DFT results

DFT-r2SCAN run on C2Hf4SbTe (space group P-6m2) finished: formation energy = -0.88 eV per atom